Simulation summary

compound; space group; system; method; electron affinity [eV]; experimental value
palladium diselenide (001); #205; d_slab = 6.2 Å; DFT (r2SCAN); 5.24; PdSe2 (Pbca): electron affinity = 4.35 eV (nanostructure, 10.5 nm thick nanosheet)
Al₅PAs₃Sb (010); #8; d_slab = 6.1 Å; HSE06@PBE; 4.79; -
cesium iodide; -; (001) slab, ca. 8 Å thick, outermost cesium exchanged for thallium; HSE03; 2.57; -
CdI2-type hafnium disulfide; -; atomically thin sheet, 5-layer slab; HSE06@PBE; 4.86; -